Formula & Symmetry & Theory & C44 [GPa] \\
\hline
CuFe$_5$Se$_6$ & P-3m1, no. 164 & SevenNet-l3i5 (machine-learned potential) & 10.90 \\
fluorite-type PtGa$_2$ & - & r2SCAN & 29.87 \\